Simulation summary

| Crystal | Symmetry | Theory | Remark | Net magnetic moment [μB/atom] |
|---|---|---|---|---|
| Ba2SmTaO6 | Pn-3 | r2SCAN | 4f moments left out | 0.00 |
| ScRh₂Sn | Fm-3m, cubic | PBE | - | 0.00 |
| RbKNa2Br4 | R-3m | r2SCAN+rVV10 | - | 0.00 |
| SrPtH4 | Immm | PBEsol | - | 0.00 |
| fresnoite-type Ba₂TiGe₂O₈ | P4bm, tetragonal | r2SCAN | - | 0.00 |
| CaGa | Pm-3m | r2SCAN | - | 0.00 |
| La₂W₃O₁₂ | Pbcn, orthorhombic | r2SCAN | - | 0.00 |
| LaPt₂Be₂C | I4/mmm, tetragonal | PBEsol | - | 0.00 |